substitutional Y on the W site with an adjacent H adatom in freestanding single-layer 2H-WS2 by rev-vdW-DF2 (remark: the same atoms are lower as another defect; a lower bound, as the guest's own compounds aren't counted; not checked against measurements) → formation energy when neutral (W-rich, with Y from hcp Y and H from H2 gas) 1.14 eV, formation energy when neutral (S-rich, with Y from hcp Y and H from H2 gas) -1.35 eV
antimony atom replacing sulfur in a free-standing GaS monolayer by r2SCAN+rVV10 (remark: a lower bound, as the guest's own compounds aren't counted; not checked against measurements) → formation energy when neutral (Ga-rich, with Sb from solid Sb) 1.42 eV, formation energy when neutral (S-rich, with Sb from solid Sb) 2.89 eV
interstitial Ru inside the layer in free-standing monolayer 2H-MoS2 by r2SCAN+rVV10 (remark: the same atoms are lower as another defect; not checked against measurements) → formation energy when neutral (from hcp Ru) 4.82 eV
free-standing 2H-MoTe2 monolayer with an adsorbed Ge atom by HSE06 (remark: not checked against measurements) → formation energy when neutral (from diamond-structure Ge) 2.74 eV
substitutional F at the Se site in a freestanding 2H-WSe2 monolayer under a compressive biaxial strain of 2% by rev-vdW-DF2 (remark: not checked against measurements) → formation energy when neutral (from F2 gas and solid Se) -0.60 eV
interstitial B inside the layer in free-standing monolayer 1T-SnS2 by rev-vdW-DF2 (remark: depends on the cell's size; a carrier spreads over the cell; not checked against measurements) → formation energy when neutral (from α-B) 0.62 eV
an adatom of Zr on free-standing monolayer h-BN by rev-vdW-DF2 (remark: not checked against measurements) → formation energy when neutral (from hcp Zr) 5.23 eV